rev-vdW-DF2 run on monoclinic AuGaMg2Pt (C2/c, No. 15) (remark: doubtful: it includes the strain energy of another functional's geometry) finished: formation energy referenced to the Immm phases of Mg2Pt2Ga and Mg2Au2Ga = -3.832 meV/atom